Ta3W13 (space group Amm2, orthorhombic), +2% axial strain along [010] at fixed cross-section by DFT-r2SCAN -> density of states within about 0.4 eV of the Fermi level 0.366 states/eV per atom, energy relative to the unstrained cell 9.114 meV/atom, uniaxial stress, positive in tension 8.962 GPa
Sn3Si2GeN8 (space group Cm, monoclinic) by r2SCAN+D3(BJ) -> hole mass (harmonic mean over directions) 0.707 m_e
NbMoTe4 (space group Amm2) by revTPSS -> density of states within about 0.2 eV of the Fermi level 0.596 states/eV per atom
Pb3CdS2Se2 (space group R3m, rhombohedral), -2.25% (11-20) biaxial strain, out-of-plane dimension fixed by vdW-DF-cx -> hole mass (harmonic mean over directions) 0.229 m_e, energy relative to the unstrained cell 11.86 meV/atom, mean in-plane stress, positive in tension -3.425 GPa
SbPbF7 (space group P-1) by r2SCAN+rVV10 -> lattice constant a 4.682 Å, lattice constant b 7.353 Å, lattice constant c 7.562 Å, density 6.310 g/cm³, mean distance to the nearest neighbour 1.980 Å
Ta5B6 (space group Cmmm, orthorhombic) by DFT-r2SCAN -> calculated band gap 0.0 eV
MnFe2Ni2Ir7 (space group Cmm2) by DFT-PBEsol -> volume 13 Å³/atom
ThRhAs (space group F-43m) by AM05 -> median energy of the optical transitions 2.664 eV
Lu2N (space group P63mc, hexagonal) by PET-OMat-S (machine-learned potential) -> lowest optical phonon at the zone centre (negative if imaginary) 23.11 cm⁻¹
C4Br4S3 (space group P-1, triclinic) by r2SCAN+D3(BJ)-ATM -> calculated band gap 1.5 eV
MnFe5PtCo (space group Amm2, orthorhombic), P = 2.5 GPa by DFT-PBEsol -> calculated band gap 0.0 eV
BaNiPdP4 (space group I-4m2, tetragonal), -1% uniaxial deformation along [100] by MS0 -> density of states within about 0.2 eV of the Fermi level 0.329 states/eV per atom
LaNiO3 (space group R-3c), +1.5% biaxial strain in the (0001) plane by DFT-r2SCAN -> density of states within about 0.2 eV of the Fermi level 0.317 states/eV per atom, energy relative to the unstrained cell 4.972 meV/atom, mean in-plane stress, positive in tension 4.670 GPa
Ba2Ni2Pd2Sb3 (space group I-4m2, tetragonal) by DFT-HSE06 -> density of states within about 0.2 eV of the Fermi level 0.412 states/eV per atom
V4CrRu3 (space group P4/mmm, tetragonal), at the lattice parameters of V4CrFe3 by rMS-RPBEl -> calculated band gap 0.0 eV
Fe2Ni4SeS3 (space group Cm, monoclinic) by DFT-PBEsol -> energy of formation -0.4 eV/atom
ZrMnRh2 (space group P4/mmm, tetragonal) by DFT (LDA) -> density of states within about 0.4 eV of the Fermi level 0.560 states/eV per atom, largest spin moment on one atom 3.543 μB
Ba2MgS2Br2 (space group I4/mmm), +3.6% biaxial strain in the (001) plane, other dimensions held by r2SCAN+D4 (remark: doubtful: the reference from which the result counts may be unsound) -> energy relative to the unstrained cell 18.43 meV/atom
ScHI2 (space group R3m, rhombohedral), sheared by +1.5% between the [1-100] and [0001] axes by r2SCAN+D3(BJ) -> hole mass (harmonic mean over directions) 1.071 m_e, energy relative to the unstrained cell 0.125 meV/atom, shear stress 0.116 GPa
BaSrTe2O8 (space group P-3m1, trigonal) by LMBJ -> mean electron mass 0.71 m_e
Sr4TiCoO8 (space group Cmmm, orthorhombic), P = 4 GPa by DFT-r2SCAN -> volume 13 Å³/atom
Ta6Te (space group C2/c) by HISS -> density of states within about 0.4 eV of the Fermi level 0.417 states/eV per atom
Ba3As2O8 (space group R-3m) by HSE06+BSE -> binding energy of the lowest direct exciton 1.084 eV, refractive index at 589 nm with excitons 1.907
chalcopyrite zinc silicon phosphide (space group I-42d, tetragonal), biaxially strained by -2.4% in the (110) plane by N12 -> hole mass (harmonic mean over directions) 0.307 m_e, energy relative to the unstrained cell 14.35 meV/atom, mean in-plane stress, positive in tension -5.149 GPa; vs measured: unstrained ZnSiP2 (I-42d): hole mass 0.4 m_e